Crystal  Symmetry  System  Functional  Density of states within about 0.4 eV of the Fermi level [states/eV per atom]
Ta3Nb2Mo2P7  P3m1  substitutional Hf impurity at the Nb site (site 2 of 2), 1 in 6  r2SCAN  0.323
NiCu8Al3  C2  substitutional Li impurity at the Cu site (site 5 of 5), 1 in 32  HSE06  0.269
Co2AlSi2  P-3m1  substitutional Sn impurity at the Al site, 1 in 9  HSE12  0.204
CoNi2Au3Sn6  C2/m  -  HSE06  0.351